HSE gives Cl8NaNp2 (P-1) a calculated minimum vertical gap between the valence and conduction bands of 0.44 eV.
r²SCAN predicts that Rh5TiZn2 (I4/mmm) has a Ti 3d PDOS per atom integrated over occupied states of 2.7, an occupied Ti 3d band centre relative to E_F of -2.45 eV, a Rh 4d PDOS per atom integrated over occupied states of 8.4, an occupied Rh 4d band centre relative to E_F of -2.63 eV, a Zn 3d PDOS per atom integrated over occupied states of 10 and an occupied Zn 3d band centre relative to E_F of -7.10 eV.
HSE predicts that CoSe3V (Ama2) has a calculated minimum vertical gap between the valence and conduction bands of 0.96 eV.
r²SCAN predicts that ScRhAuZn (I-4m2) has a volume per atom of 15.8 Å³ per atom.
r2SCAN+rVV10 predicts that Ag4Sb4Sr3 (Immm) has a Sr 4d contribution to N(E_F) in states per eV per Sr atom of 0.12, an Ag 4d contribution to N(E_F) in states per eV per Ag atom of 0.038, a Sb 5s contribution to N(E_F) in states per eV per Sb atom of 0.013 and a Sb 5p contribution to N(E_F) in states per eV per Sb atom of 0.25.
r2SCAN+rVV10 gives BiClCu3O8Se2 (Pmmn) a net magnetization of 0.16 T.
r²SCAN gives CeHPt (Cmcm) an on-site magnetic moment m_Ce of 0.76 Bohr magnetons and an on-site magnetic moment m_Pt of -0.04 Bohr magnetons.
r²SCAN predicts that CaLaMg (I4mm) has an unscreened plasma frequency of 2.35 eV, a root-mean-square Fermi velocity of 2.64 ×10⁵ m/s, an electrical resistivity times electron MFP of 24.9 ×10⁻¹⁶ Ω m², a smallest principal plasma frequency of 1.47 eV, a largest intraband plasma frequency of 2.69 eV and an electrical resistivity times electron mean free path (ρ·λ) for transport along the best axis of 19.6 ×10⁻¹⁶ Ω m².